MS2 run on W4S3Se5 [Pm], -1.6% (001) biaxial strain (remark: doubtful) finished: me* = 0.47 m₀
HSE06+D3 run on CO14 [R-3m] finished: me* = 1.85 m₀
GFN1-xTB (tight binding) run on 21R-SiC [R3m], +2.25% shear strain between [1-100] and [0001] (remark: doubtful) finished: me* = 0.60 m₀ [expt.: unstrained SiC (α, wurtzite, P63mc): electron mass 0.6 m_e]
SCAN+rVV10 run on C2Cl4N3P [Cmcm], +1% biaxial (001) strain at constant perpendicular cell length (remark: doubtful) finished: me* = 5.24 m₀
hybrid DFT (HSE06) run on AlKSTe [I2_12_12_1], in the unit cell of AgAlSTe finished: me* = 0.41 m₀
hybrid DFT (HSE06) run on SnZnO3 [R-3c] finished: me* = 0.23 m₀
DFT (r2SCAN) run on Pb2Cd2S3Se [R3m] finished: me* = 0.23 m₀
r2SCAN+D3(BJ) run on ZrNAt [Pmmn] finished: me* = 0.42 m₀
hybrid DFT (HSE06) run on Ba2BiNbO6 [R3] finished: me* = 1.76 m₀
rVV10 run on monoclinic benzene (C6H6), -1.5% (001) biaxial strain finished: me* = 1.42 m₀
DFT (PBEsol) run on Pb5Se3Te2 [R-3m] finished: me* = 0.11 m₀
DFT (PBEsol) run on ZnPb2CdO4 [Imm2], 2.5 GPa finished: me* = 0.22 m₀
LMBJ run on BiSr2RbO5 [Immm] finished: me* = 0.91 m₀
PBEsol+D3(BJ)-ATM run on SrGeCl6 [Fm-3m] finished: me* = 0.45 m₀
DFT-LDA run on F [Fmmm], at 6 GPa finished: me* = 0.74 m₀
DFT (PBEsol) run on Na5AgAs2S8 [Pm], +1.5% uniaxial strain along [010], other dimensions held finished: me* = 0.38 m₀